At the r2SCAN with spin-orbit coupling level, PdSbPo (P213) shows a mean spin-splitting energy ⟨ΔE⟩ at EF (r²SCAN) of 98 meV.
According to r2SCAN with spin-orbit coupling, OsYGe3 (I4mm) has a mean spin-splitting energy ⟨ΔE⟩ at EF (r²SCAN) of 156 meV.